DFT results

NbNiCuIn (F$\bar{4}$3m, cubic) was studied in GGA-PBEsol, where its lowest zone-centre optic mode frequency (negative when imaginary) equals 136.1 cm^-1.

HfTiTaPd (P4mm, tetragonal) was studied in GGA-PBEsol, where its lowest zone-centre optic mode frequency (negative when imaginary) equals 112.5 cm^-1, its phonon-limited in-plane resistivity ρ$_{ab}$ at 300 K equals 21.72 μΩ-cm, its phonon contribution to the c-axis resistivity at 300 K equals 43.94 μΩ-cm, its electron-phonon mass enhancement parameter λ equals 0.603 and its electronic MFP λ$_{e}$ (T = 300 K) equals 3.672 nm.

Within r²SCAN, BaSr$_{2}$Ga$_{4}$O$_{9}$ (R32, rhombohedral) (in the unit cell of BaSr$_{2}$In$_{4}$O$_{9}$) (remark: doubtful) is found to have a lowest zone-centre optic mode frequency (negative when imaginary) of -257.9 cm^-1, a mean electronic dielectric constant ε$_{∞}$ of 4.580 and an orientationally averaged refractive index in the long-wavelength limit of 2.140.

Within HISS+SOC, NbCdBr$_{4}$ (C2/m, monoclinic) is found to have a calculated bandgap energy of 0.00 eV.

Within r²SCAN, CsCuGe$_{2}$ (P4$_{2}$/mmc, tetragonal) is found to have a V/N of 49.2 Å³ per atom.

Within r²SCAN, FeIrRh$_{3}$ (Cm, monoclinic) (remark: not the ground state) is found to have a density of electronic states g(E) within roughly 0.4 eV on either side of the Fermi level of 0.975 states/eV per atom, a spin polarization P close to the Fermi level of 6.07 %, an ω$_{max}$(Γ) of the simulation cell of 226.0 cm^-1, a highest spin moment of any atom of 3.349 Bohr magnetons and a mixing enthalpy with respect to I4/m FeIr$_{4}$ and I4/m FeRh$_{4}$ of -8.512 meV atom⁻¹.

CsAgO$_{2}$ (C2/c, monoclinic) was studied in HSEsol+SOC, where its calculated bandgap energy equals 2.99 eV.

Within PBEsol+D3, Rb$_{3}$Ag$_{3}$Sb$_{2}$ (R$\bar{3}$m, rhombohedral) (remark: doubtful: it includes the strain energy of another functional's geometry) is found to have a ΔH$_{f}$ of -0.23 eV per atom.

Ni4LiCu (P2/m) was studied in PET-OMat-S (machine-learned potential), where its V/N equals 11.0 Å³ per atom.

ordered CdS$_{0.25}$Se$_{0.5}$Te$_{0.25}$ (Amm2, orthorhombic) was studied in GGA-PBEsol, where its V/N equals 28.7 Å³ per atom.

Within r²SCAN, MgInAlTe4 (I-4) (+2% uniaxial strain along [100]) is found to have a V/N of 34.5 Å³ per atom.

PdAl$_{2}$ (Fm$\bar{3}$m, cubic) (+3.6% equibiaxial strain in (001)) was studied in optB88-vdW, where its lowest zone-centre optic mode frequency (negative when imaginary) equals 195.3 cm^-1.